{"formula": "2H delafossite AgAlO2", "case": "phosphorus-on-oxygen substitution (P_O), 1 in every 16 substituted", "xc": "SCAN", "remark": "doubtful: it includes the strain energy of another functional's geometry", "substitution energy E_sub [eV]": 6.7}